DFT results

formula, symmetry, theory, net magnetization [μB per atom]
In2Se3 (indium(III) selenide), P63mc, DFT-r2SCAN, 0.00
K1 Te1 Tl1, Pnma, r2SCAN+rVV10, 0.00
Ba1 Ge1 N2, Cmce, DFT-r2SCAN, 0.00
Cu3 Hf1 Na1 Se4, P-43m, DFT-HSE06, 0.00
Nb6 Rb1 S8, P-6, DFT-r2SCAN, 0.00
Hg1 Mg1 Si1, F-43m, DFT-r2SCAN, 0.00
Lu4GeMo3O14, R3, r2SCAN+U, 0.00
Ca4 In1 Pb3, Im-3m, DFT-r2SCAN, 0.00